r²SCAN predicts that the (101) facet of tetragonal Ti2Co2Pd (space group P4/mbm) (9.3-Å-thick slab) has a work function φ of 3.87 eV. r2SCAN+D3(BJ)-ATM gives the (10-10) surface of Ca3Mg3In2Ga (space group P-62m) (20.6 Å film) a work function φ of 3.18 eV.